First-principles data

Ta₅N₆ (P6₃/mcm, hexagonal), F diffusing interstitially, at the highest saddle for diffusion in three dimensions, F next to 2 Ta and 4 N, host Ta displaced off the lattice sites
functional: r2SCAN
remark: the real crystal is probably full of vacancies, unlike this ideal one
vibrational energy ħω of F in the fixed host (lowest of three modes): 41 meV
vibrational energy ħω of F in the fixed host (middle of three modes): 52 meV
vibrational energy ħω of F in the fixed host (highest of three modes): 75 meV